Computed values

RPA@r2SCAN gives Zn$_{2}$Cu$_{2}$Pd (R-3m) an energy of formation of -0.28 eV per atom.

DFT (PBEsol) gives CsUTiTe5 (Pmma) (+1.6% biaxial strain in the (001) plane) (remark: doubtful) an energy relative to the unstrained cell of 3.158 meV/atom.

PBEsol+DMFT gives MgMoN2 (R-3m) (on the lattice of MgTiN2) a calculated band gap of 0.00 eV.

DFT (PBEsol) predicts that Cd$_{3}$MgS$_{3}$Se (Pmm2) has a volume of 19.9 Å³ per atom.

rVV10 predicts that In$_{2}$Sr$_{3}$O$_{4}$Te$_{2}$ (R-3m) has a volume of 20.9 Å³ per atom.

DFT (PBEsol) predicts that BiY$_{3}$O$_{6}$ (R-3) (remark: doubtful) has a hole mass (harmonic mean over directions) of 2.248 m_e.

In the lab, NiO (Fm-3m) shows an ordered moment of 1.9 μB (for Ni). DFT-LDA predicts that nickel monoxide (Fm-3m) (ferromagnetic (001) sheets with alternating magnetization) has a density of states within about 0.4 eV of the Fermi level of 0.974 states/eV per atom and a largest spin moment on one atom of 0.000 μB.

PET-OMat-S (machine-learned potential) gives Zn$_{4}$Cd$_{2}$SeTe$_{5}$ (P3m1) an energy of formation of -0.47 eV per atom.

DFT (r2SCAN) gives ZnNaCsS$_{2}$ (C2/c) (-3% [100] uniaxial strain) a mean electron mass of 0.28 electron masses.

DFT (PBEsol) gives Fe$_{7}$ZrHf (Cm) a density of states within about 0.2 eV of the Fermi level of 1.019 states/eV per atom, a spin polarisation near the Fermi level of -22.24 % and a largest spin moment on one atom of 2.125 μB.

DFT (r2SCAN) predicts that ZrTiW2C3 (Cm) has an energy of formation of -0.59 eV per atom.

DFT (r2SCAN) gives Pt$_{2}$YSi (P6$_{3}$/mmc) a density of states within about 0.2 eV of the Fermi level of 0.388 states/eV per atom.

hybrid DFT (HSE06) gives Au$_{5}$Cr$_{3}$ (Cmmm) (remark: not the ground state) a density of states within about 0.2 eV of the Fermi level of 0.281 states/eV per atom, a spin polarisation near the Fermi level of -2.63 % and a largest spin moment on one atom of 4.186 μB.

hybrid DFT (HSE06) predicts that PtCsFrH$_{2}$ (P4/mmm) has a lattice constant a of 4.530 Å, a lattice constant c of 13.51 Å, a density of 6.624 g/cm³ and a mean distance to the nearest neighbour of 2.285 Å.

PET-OMAD-S (machine-learned potential) gives Nb$_{2}$HfSi$_{2}$C$_{5}$ (R3m) ((0001) plane strained biaxially by -3%) a volume of 12.4 Å³ per atom.

HSEsol predicts that hafnium titanate (P2$_{1}$2$_{1}$2$_{1}$) has a calculated smallest direct gap of 4.227 eV.